DFT-r2SCAN run on Ru [P63/mmc], Ti-Cl pair (Ti on Ru's site and Cl off-centre on a vacant Ru site), 96-site supercell, 3.71 Å apart, on lattice sites 4.27 Å apart, sharing 3 host neighbours, Cl beside 3 Ru finished: shortest Cl-Ru distance = 2.28 Å, displacement of Cl off the lattice site = 0.58 Å